Ba2Ca2Au4As3P in Cm, at 3 GPa / r2SCAN+SOC / cell volume per atom 23.2 A^3/atom